PET-OMat-S (machine-learned potential) gives Ge2Si3C3Sn2 (R3m) (+2% biaxial strain in the (0001) plane) a volume of 17.6 Å³/atom.

MS2 predicts that Ruddlesden-Popper Sr2ZrO4 (at 12 GPa) (remark: doubtful) has a conduction-band effective mass of 0.50 mₑ.

PET-OMat-S (machine-learned potential) gives the hafnium titanium vanadium nitride Hf2TiVN4 (P4mm) a lowest zone-center optical phonon frequency (negative if imaginary) of 104.6 cm-1.

BLYP gives intermetallic MgY2NiAg (Cmmm) (+1.5% equibiaxial strain in (100)) (remark: doubtful) an average DOS within approximately ±0.2 eV of the Fermi level of 0.776 states/eV per atom.

GGA-PBEsol predicts that intermetallic AgCu5Sn2 (Pmm2) (-0.8% equibiaxial strain in (001)) has a volume of 14.6 Å³/atom.

GGA-PBEsol predicts that the tantalum niobium oxide TaNbO5 (I4mm) (at 4 GPa) (remark: doubtful) has a harmonic average of the effective mass of holes over crystal directions of 1.457 mₑ.

r²SCAN predicts that CoNi3Ge2Si2 (Pmm2) (-2.4% uniaxial strain parallel to [010]) has an average DOS within approximately ±0.4 eV of the Fermi level of 0.350 states/eV per atom and a uniaxial stress (+ tensile, − compressive) of -0.096 GPa.

GGA-PBEsol predicts that intermetallic NiRu2 (P-3m1) (remark: without LO-TO splitting) has a highest phonon wavenumber at q = 0 (without LO–TO splitting) of 259 cm-1.

Stillinger-Weber (force field) predicts that ordered Cd0.5Zn0.5Se0.5Te0.5 (P3m1) (remark: without LO-TO splitting) has a highest phonon wavenumber at q = 0 (without LO–TO splitting) of 297 cm-1.

GGA-PBEsol gives ordered Hg0.125Zn0.875Se0.125Te0.875 (Pm) a calculated energy band gap of 0.46 eV.

rev-vdW-DF2 predicts that TiMoSeTe3 (P3m1) (-3% uniaxial strain along [11-20]) has a mean transverse strain ε_trans of 1.106 %.

GGA-PBE gives Cd2Pb3Se2Te3 (Cm) a volume of 38.9 Å³/atom.